{"compound": "Ga2Al2As2O9", "space_group": "Pbam", "system": "V on As's site", "method": "r2SCAN with HSE06 band edges", "transition level ε(2+/1+) measured from the VBM [eV]": 0.69, "transition level ε(2+/1+) measured down from the CBM [eV]": 4.30, "transition level ε(1+/0) measured from the VBM [eV]": 1.77, "transition level ε(1+/0) measured down from the CBM [eV]": 3.23, "transition level ε(0/1-) measured from the VBM [eV]": 3.70, "transition level ε(0/1-) measured down from the CBM [eV]": 1.30}
{"compound": "C12H10MgO5S", "space_group": "C2/c", "system": "V_H center, site 8f at 0.19 0.31 0.2, in equilibrium with the phases into which the crystal would decompose", "method": "r2SCAN+rVV10 with HSE06 band edges", "formation energy E_f of the defect with charge +1 for a Fermi level at the top of the valence band [eV]": 2.86, "formation energy E_f of the defect with charge 0 for a Fermi level at the top of the valence band [eV]": 2.32, "formation energy E_f of the defect with charge -1 for a Fermi level at the top of the valence band [eV]": 5.28}
{"compound": "MgZn2As2O8", "space_group": "P2_1/c", "system": "V_O center, site 4e at 0.28 0.64 0.46", "method": "HSE06 hybrid DFT", "remark": "further charges may be stable", "transition level ε(2+/0) measured from the VBM [eV]": 2.28, "transition level ε(2+/0) measured down from the CBM [eV]": 2.61}
{"compound": "TlBiTe2", "space_group": "R-3m", "system": "interstitial Te, in the growth that favours it most", "method": "r2SCAN+rVV10 with HSE06 band edges", "formation energy E_f of the defect with charge +4 for a Fermi level at the top of the valence band [eV]": 2.06, "formation energy E_f of the defect with charge +3 for a Fermi level at the top of the valence band [eV]": 1.70, "formation energy E_f of the defect with charge +2 for a Fermi level at the top of the valence band [eV]": 1.53, "formation energy E_f of the defect with charge +1 for a Fermi level at the top of the valence band [eV]": 1.64, "formation energy E_f of the defect with charge 0 for a Fermi level at the top of the valence band [eV]": 1.38, "formation energy E_f of the defect with charge -1 for a Fermi level at the top of the valence band [eV]": 2.44}
{"compound": "skutterudite CoAs3", "space_group": "Im-3", "system": "Te_As center, in the growth that favours it most", "method": "r2SCAN with HSE06 band edges", "remark": "further charges may be stable", "formation energy E_f of the defect with charge +1 for a Fermi level at the top of the valence band [eV]": 0.74, "formation energy E_f of the defect with charge 0 for a Fermi level at the top of the valence band [eV]": 1.32}
{"compound": "zinc-blende CdSe", "space_group": "F-43m", "system": "Se_Cd center", "method": "r2SCAN+rVV10 with HSE06 band edges", "transition level ε(1-/2-) measured from the VBM [eV]": 1.51, "transition level ε(1-/2-) measured down from the CBM [eV]": 0.02}
{"compound": "Ca2LaRuO6", "space_group": "Pc", "system": "(010) surface, ending in O over O and CaO, from the bulk band edges", "method": "r2SCAN meta-GGA", "conduction band minimum below the vacuum level [eV]": 4.0}
{"compound": "ScGeO (100) surface", "space_group": "P4/nmm", "system": "terminated by half a layer of ScGeO, with ScGeO beneath", "method": "r2SCAN meta-GGA", "surface formation energy [J m-2]": 1.1}
{"compound": "defect chalcopyrite Ga2ZnSe4", "system": "V_Se center", "method": "DD-RSH-CAM", "transition level ε(2+/0) measured from the VBM [eV]": 1.22, "transition level ε(2+/0) measured down from the CBM [eV]": 1.77, "transition level ε(0/2-) measured from the VBM [eV]": 2.51, "transition level ε(0/2-) measured down from the CBM [eV]": 0.48}
{"compound": "Ba3W2O9", "space_group": "R-3c", "system": "C on O's site, site 36f at -0.0 0.16 0.09", "method": "HSE06 hybrid DFT", "remark": "further charges may be stable", "transition level ε(4+/3+) measured from the VBM [eV]": 2.50, "transition level ε(4+/3+) measured down from the CBM [eV]": 2.51, "transition level ε(3+/2+) measured down from the CBM [eV]": 2.47, "transition level ε(2+/1+) measured from the VBM [eV]": 2.96, "transition level ε(2+/1+) measured down from the CBM [eV]": 2.05, "transition level ε(1+/2-) measured from the VBM [eV]": 3.17}
{"compound": "double perovskite IrLa2NaO6 (001) surface", "system": "terminated by 0.5 O (out of 2 O), with LaO, LaO, 2 O, NaIr, 2 O, LaO, LaO, 2 O and NaIr beneath, from the bulk band edges", "method": "r2SCAN meta-GGA", "VBM depth below vacuum [eV]": 4.4}
{"compound": "Ga10PdLa2 (116) surface", "space_group": "I4/mmm", "system": "Ga-terminated, with 3 Ga beneath", "method": "r2SCAN meta-GGA", "average surface stress (f_xx + f_yy)/2 (positive in tension) [N/m]": 2.7}